crystal & space group & system & method & result \\
\hline
ScAlWO6 & P-31c & conduction-band electrons & r²SCAN + SOC & S at carrier concentration 1e+18 cm⁻³ and T = 300 K -611 uV/K; S at carrier concentration 1e+19 cm⁻³ and T = 300 K -415 uV/K; S at carrier concentration 1e+20 cm⁻³ and T = 300 K -237 uV/K; S at carrier concentration 1e+21 cm⁻³ and T = 300 K -92 uV/K \\
tetracalcium trialuminate (Ca4Al6O13) & I-43m & conduction-band electrons & r²SCAN + SOC & max. power factor/τ (T = 300 K) 2.9 ×10¹⁰ W/(m K² s); max. power factor/τ (T = 600 K) 8.0 ×10¹⁰ W/(m K² s); max. power factor/τ (T = 900 K) 14 ×10¹⁰ W/(m K² s) \\
Na2ZrGe2O7 & P-1 & T = 300 K & r2SCAN & frequency at 50% cumulative lattice thermal conductivity 64 cm⁻¹; frequency at 90% cumulative lattice thermal conductivity 292 cm⁻¹ \\
AgVF5 & C2/c & - & r²SCAN+U & convex hull distance ΔE_hull 0.0 meV atom⁻¹; crystal density 4.11 g/cm3 \\
KTlO & C2/m & - & r²SCAN+rVV10 & square root of the a-axis mean-square displacement of O at 298 K 0.144 Å; root-mean-square displacement of oxygen atoms along b at 298 K 0.118 Å; root-mean-square displacement of oxygen along the c axis at 298 K 0.118 Å \\
CuAlF6 & R-3 & T = 300 K & r2SCAN & force from third-order IFCs as % of that from second-order IFCs at classical thermal displacements 16; % of heat-carrying phonon scattering from 4ph processes 6; off-diagonal contribution to lattice thermal conductivity in percent 2 \\
CuRu2(P2O7)2 & P-1 & T = 600 K & r2SCAN & frequency at 50% cumulative lattice thermal conductivity 65 cm⁻¹; frequency at 90% cumulative lattice thermal conductivity 234 cm⁻¹ \\
YSc3S6 & P21/m & - & HSE06 + SOC & ni(900 K) 5e+15 cm⁻³ \\